Calculated properties

compound; theory; remark; O_ads coverage [ML]
oxygen on Ru(0001), after 20 L of O2 at 600 K; kinetic Monte Carlo on r²SCAN (our DFT code); -; 0.39
O/W(110) after exposure to 10 L of O2 at 250 K; kinetic Monte Carlo on the mean of r²SCAN and BEEF-vdW; -; 0.74
oxygen on a monolayer of Pt on Ru(0001), after 30 L of O2 at 400 K; kinetic Monte Carlo on BEEF-vdW (VASP); -; 0.00
oxygen on Re(0001), after 3 L of O2 at 350 K; kinetic Monte Carlo on PET-MAD (a learned potential); -; 0.55
O/Rh(111) after exposure to 10 L of O2 at 450 K; kinetic Monte Carlo on BEEF-vdW (VASP); -; 0.42
surface oxygen on a monolayer Pt film on Ir(111) after 1000 × 10⁻⁶ Torr·s of O2 at 250 K; kinetic Monte Carlo on PET-MAD (a learned potential); -; 0.51
surface oxygen on a monolayer Pd film on Ru(0001) after 1000 × 10⁻⁶ Torr·s of O2 at 450 K; kinetic Monte Carlo on r²SCAN (our DFT code); -; 0.001
oxygen on Mo(110), after 30 L of O2 at 450 K; kinetic Monte Carlo on the mean of r²SCAN and BEEF-vdW; -; 0.76
O/Co(0001) after exposure to 10 L of O2 at 300 K; kinetic Monte Carlo on the mean of r²SCAN and BEEF-vdW; a bulk oxide is more stable; 0.34
O/Os(0001) after exposure to 30 L of O2 at 200 K; kinetic Monte Carlo on PET-MAD (a learned potential); -; 0.91
O/Pt(111) after exposure to 30 L of O2 at 400 K; kinetic Monte Carlo on BEEF-vdW (VASP); -; 0.005
O/Ir(111) after exposure to 300 L of O2 at 250 K; kinetic Monte Carlo on PET-MAD (a learned potential); -; 0.67